We ran r2SCAN meta-GGA on FeLiRb$_2$F$_6$ (Fm-3m) and found that its formation energy is -2.96 eV/atom. We ran r2SCAN meta-GGA on the (100) PtCs$_8$ surface (I4/m) and found that its surface energy is 0.08 J/m2. When Ti4GeN2 (Cmcm) is calculated with r2SCAN meta-GGA, the volume is 12.3 Å³/atom. When ordered Cd$_{0.5}$Zn$_{0.5}$As$_2$ (Cc) is calculated with r2SCAN meta-GGA, the density is 5.22 g/cm³, the energy above competing phases is 14 meV/atom and the cohesive energy is 2.51 eV/atom. We ran anisotropic Eliashberg theory in PBEsol on AlNiSi (F-43m) and found that its superconducting temperature by anisotropic Eliashberg theory is 0.1 K. We ran r2SCAN+U on V$_2$CaO$_4$ (P2$_1$/c) and found that its net magnetic moment is 0.00 μB/atom. When AlInMgS$_4$ (I-4) is calculated with r2SCAN meta-GGA, the formation energy is -1.19 eV/atom. We ran r2SCAN meta-GGA on MoEr$_2$O$_6$ (P2/c) and found that its density is 8.08 g/cm³. When the (110) Tl$_2$Sb$_2$O$_9$P$_2$ surface (P2$_1$2$_1$2) is calculated with r2SCAN meta-GGA, the surface energy is 0.26 J/m2. We ran r2SCAN, for the best-conducting or the mean polarisation on ZnCu$_3$S$_8$ (R-3) and found that its energy of the lowest plasmon for the best-conducting or the mean polarisation is 1.66 eV. We ran r2SCAN meta-GGA on MoCr$_3$O$_6$ (R3) and found that its formation energy is -2.25 eV/atom. When the (10-10) Bi$_2$PTe$_3$Br$_3$ surface (P31m) is calculated with r2SCAN+rVV10, the surface energy is 0.52 J/m2.